{"formula": "Rh4ZnAl5", "sg": "P4/mmm", "xc": "r²SCAN", "volume [Å³ per atom]": 13.5}
{"formula": "La4Rh2Ir", "sg": "Fdd2", "xc": "r²SCAN", "volume [Å³ per atom]": 28.6}